First-principles data

formula; space group; theory; energy of formation [eV per atom]
Ag3IO6; C2/m; r2SCAN; -0.19
HfRh5Al4; P4/mmm; r2SCAN; -1.11
AlAu4Sr; Cmcm; r2SCAN; -0.50
FeZn2TeO6; P1; r2SCAN+U; -1.50